First-principles data

crystal & space group & case & functional & remark & result \\
\hline
Na6 O1 S5 & P3 & - & WC & doubtful & direction-averaged hole mass m$_h$ (harmonic mean) 2.275 mₑ \\
Hf1 O8 Ti3 & P2 & +3% biaxial strain in the (001) plane & r²SCAN & - & direction-averaged hole mass m$_h$ (harmonic mean) 1.716 mₑ; ⟨σ$_∥$⟩ (tension positive) 9.503 GPa \\
F1 K1 & Fm-3m & +2% uniaxial strain along [001], other dimensions held & r2SCAN+D3(BJ)-ATM & doubtful & direction-averaged hole mass m$_h$ (harmonic mean) 2.860 mₑ \\
Nb2 O9 Rb3 Ta1 & Cm & - & LDA & - & direction-averaged hole mass m$_h$ (harmonic mean) 1.758 mₑ \\
Cd1 O8 W2 Zn1 & P2 & +2.4% uniaxial strain along [100] & GGA-PBE & doubtful & direction-averaged hole mass m$_h$ (harmonic mean) 2.215 mₑ \\
Al1 Ga1 In4 N6 & Cm & -1.2% uniaxial strain along [100] & r²SCAN & - & direction-averaged hole mass m$_h$ (harmonic mean) 0.317 mₑ; energy difference ΔE with respect to the unstrained lattice 1.328 meV/atom; σ (uniaxial, tension positive) -2.415 GPa \\
Br1 Cl3 K4 & Pmmm & - & LDA & - & direction-averaged hole mass m$_h$ (harmonic mean) 0.910 mₑ \\
Cd1 I2 & - & nanosheet, +2% biaxial strain in its plane & WC & - & direction-averaged hole mass m$_h$ (harmonic mean) 0.659 mₑ \\